Computed values

Crystal & Symmetry & System & Functional & Result \\
\hline
NbMo$_3$ & P4/mmm & point defect $\mathrm{Sn_{Nb}}$, 1 in 8 & HSE06 & N(E) within ~0.4 eV of E$_F$ 0.476 states/eV per atom \\
orthorhombic ruthenium diboride & - & point defect $\mathrm{Lu_{Ru}}$, 1 in 8 & r2SCAN & N(E) within ~0.4 eV of E$_F$ 0.270 states/eV per atom \\
La$_8$Ge$_3$Se$_5$ & R-3m & point defect $\mathrm{S_{Se}}$ (site 1 of 3), 1 in 10 & PBEsol & N(E) within ~0.4 eV of E$_F$ 0.342 states/eV per atom \\
ordered Sn$_{0.375}$Ge$_{0.625}$ & Pmm2 & neutral point defect $\mathrm{V_{Sn}}$ (site 2 of 3), 32-atom cell & HSE06 & N(E) within ~0.4 eV of E$_F$ 0.178 states/eV per atom \\
Hf$_2$IrAl$_3$ & R-3m & - & r2SCAN & N(E) within ~0.4 eV of E$_F$ 0.584 states/eV per atom \\
W2MoVSe8 & Pmm2 & Nb substituting for W (site 2 of 2), 1 in 4 & vdW-DF2 & N(E) within ~0.4 eV of E$_F$ 0.575 states/eV per atom \\
BaCa$_2$Au$_2$ & Cmc2$_1$ & - & PBEsol & N(E) within ~0.4 eV of E$_F$ 0.722 states/eV per atom \\
PdCu$_3$Au & Cm & - & LDA & N(E) within ~0.4 eV of E$_F$ 0.335 states/eV per atom \\
Y$_3$Mn$_2$Ni$_7$ & C2/m & - & PBEsol & N(E) within ~0.4 eV of E$_F$ 0.887 states/eV per atom; spin polarization near E$_F$ -16.44 %; highest spin magnetic moment among all atomic sites 2.993 Bohr magnetons \\
MgPt2In & P4/mmm & - & vdW-DF-cx & N(E) within ~0.4 eV of E$_F$ 0.304 states/eV per atom \\
RuCu$_3$S$_4$ & I-42m & neutral point defect $\mathrm{S_{Ru}}$, 32-atom cell & OFR2 & N(E) within ~0.4 eV of E$_F$ 0.478 states/eV per atom \\
Ba$_3$CaPt$_6$Cu$_2$ & R3m & - & PBEsol & N(E) within ~0.4 eV of E$_F$ 0.416 states/eV per atom; modulus of rigidity (Hill average) 41.30 GPa; Young's modulus E in the Hill approximation 110.3 GPa; maximum phonon frequency at Γ (simulation cell) 205.6 cm^-1; energy of mixing ΔE$_{mix}$ (reference states: Ca$_2$Pt$_3$Cu and Ba$_2$Pt$_3$Cu, both in space group R-3m) 13.38 meV per atom; Poisson's ratio (Hill) 0.335 \\